DFT results

Q: What does SCAN give for Pb3 S2 Sn1 Te2 in P4/mmm, no. 123 (remark: doubtful: it includes the strain energy of another functional's geometry)?
A: The E_form is -0.4 eV per atom.

Q: What does PET-OMAD-S (machine-learned potential) give for Hf1 Mo3 N6 W2 in P-3m1, no. 164?
A: The E_form is -0.7 eV per atom.

Task: estimate the optB86b-vdW result for Mg1 O3 Zn2 in P3m1, no. 156.
Answer: directional harmonic mean hole mass ⟨1/mh*⟩⁻¹ 0.843 m0

Task: estimate the r2SCAN+D3(BJ) result for pyrochlore indium germanate (P = 6 GPa) (remark: doubtful).
Answer: directional harmonic mean hole mass ⟨1/mh*⟩⁻¹ 1.831 m0